Calculated properties

| Formula | Space group | System | Method | Remark | Result |
|---|---|---|---|---|---|
| ZrHfN<sub>2</sub> | P4/mmm | biaxial ε<sub>∥</sub> = -2%, (001) plane | DFT (PBEsol) | - | cell volume per atom 11.2 Å3/atom |
| AuCl | P4<sub>2</sub>/ncm | - | optB88-vdW | - | C33 23.17 GPa; C44 8.47 GPa; Hill-averaged Poisson ratio 0.349 |
| Ge<sub>3</sub>Si<sub>5</sub> | P3m1 | +1.12% [1-100]/[0001] shear strain | CHGNet 0.3.0 (machine-learned potential) | - | strain energy 0.099 meV per atom; shear stress component 0.125 GPa |
| Na2Be2AsSb | P-6m2 | - | DFT (PBEsol) | - | C13 9.96 GPa; C33 44.15 GPa; C44 15.60 GPa; Hill-averaged Poisson ratio 0.213; isotropic aggregate V<sub>P</sub> 4.769 km/s; v<sub>t</sub> (polycrystal) 2.881 km/s |
| TiHfS<sub>4</sub> | P-3m1 | - | HSEsol | - | calculated smallest direct gap 1.091 eV |
| Nb3VO8 | Cmmm | -3% uniaxial strain along [010] | vdW-DF | not the ground state | calculated E<sub>gap</sub> 0.00 eV |
| AuCu5Sn6 | P-3m1 | - | PET-OMAD-S (machine-learned potential) | - | E<sub>f</sub> -0.09 eV per atom |
| BeCe2As2Te | P-6m2 | - | RPBE+D3 | - | highest spin magnetic moment among all atomic sites 0.920 μ_B |